DFT results

r2SCAN molecular dynamics run on β-Si₃N₄(0001) terminated by 6.0 NH₂ and 6.0 NH per nm², dosed with 5.3 HCl per nm², one impact of a neutral 50 eV Ar atom, θ = 0°, aim point 0.1 Å from the topmost Si atom, impact parameters 1.22 Å to H at 4.1 Å above the top and 0.33 Å to H at 3.1 Å above the top, T = 0 K, depth positive below the host's topmost atom and negative above (remark: the total energy wasn't well conserved; one trajectory, not a mean) finished: kinetic energy of the target slab 0.8 fs into the simulation = 0.00 eV, kinetic energy of the target slab 5 fs into the simulation = 0.00 eV, kinetic energy of the target slab 9.2 fs into the simulation = 0.01 eV, kinetic energy of the target slab 13.4 fs into the simulation = 0.45 eV, kinetic energy of the target slab 17.7 fs into the simulation = 4.86 eV, kinetic energy of the target slab 18.6 fs into the simulation = 6.70 eV
r2SCAN molecular dynamics run on pristine (1̄11) facet of m-HfO₂, one impact of a neutral 5 eV Cl atom, normally incident, aimed 0.80 Å from O at depth 1.2 Å and 1.59 Å from Hf at depth 1.2 Å, substrate temperature 0 K, depths relative to the highest substrate atom, negative above it (remark: the total energy wasn't well conserved; one trajectory, not a mean) finished: kinetic energy of the target slab 83.7 fs into the simulation = 1.67 eV, kinetic energy of the target slab 104.7 fs into the simulation = 1.52 eV, kinetic energy of the target slab 146.4 fs into the simulation = 2.09 eV, kinetic energy of the target slab 211.6 fs into the simulation = 2.21 eV, kinetic energy of the target slab 322.6 fs into the simulation = 2.15 eV, kinetic energy of the target slab 406.6 fs into the simulation = 1.84 eV